DFT results

| crystal | symmetry | system | method | remark | mean carrier speed at the Fermi energy [10⁵ m/s] |
|---|---|---|---|---|---|
| IrLi | P-6m2 | +6.75% [0001]/[11-20] shear strain | rev-vdW-DF2 | doubtful | 4.922 |